Computed values

- CoAlCu2 (P4mm, No. 99): EAM (force field) (remark: doubtful: it relaxed to a cell whose proportions differ from the given one's by over 8%; without LO-TO splitting) maximum zone-center phonon frequency (no LO-TO splitting) 284 cm⁻¹
- Pb2AsTaO6 (Amm2, No. 38), on the lattice of Pb2SbTaO6: HSE06@PBE calculated band-gap energy 1.9 eV